Simulation summary

Compound  Space group  System  Method  Remark  Result
V₂MoTe₆  C2/m  -1.5% [010] uniaxial strain  DFT (LDA)  -  strain-induced change in total energy 2.126 meV atom⁻¹; longitudinal stress in uniaxial tension (+) or compression (−) -1.750 GPa
InSnSb  P63mc  -1.2% uniaxial strain along [0001]  PET-OMAD-S (machine-learned potential)  -  lowest ω_opt(Γ) (< 0 if imaginary) 49.91 cm⁻¹
Cu₂AlInSeSTe₂  P1  -  DFT (r2SCAN)  -  E_form -0.53 eV atom⁻¹
Zr₂SSe₂Te  Cm  -1.5% [010] uniaxial strain  DFT (LDA)  -  theoretical energy band gap 0.00 eV
CdZn4O5  R3m  +1% biaxial strain in the (0001) plane  r2SCAN-L  -  theoretical energy band gap 0.39 eV
Ba2SrMg2As4  C2/m  -  DFT (PBEsol)  without LO-TO splitting  top zone-centre optical mode 276 cm⁻¹
Sc6CuAuIn4  I4/mmm  +3% biaxial strain in the (001) plane  HSE12s  -  mean atomic volume 21.7 Å³/atom
ordered In₀.₂₅Ga₀.₇₅N  R3m  sheared by +1.5% between the [1-100] and [11-20] axes  hybrid DFT (HSE06)  -  lowest ω_opt(Γ) (< 0 if imaginary) 78.68 cm⁻¹